Simulation summary

a free-standing (11-20) film of 10 cation layers cut from wurtzite (P63mc) ZnO, with 1 H2O taken up on each face per 29 Å² cell
functional: LDA on r2SCAN+rVV10 geometries
remark: not checked against measurements; sensitive to the arrangement of H
absolute vacuum-level difference between the two surfaces: 0.00 eV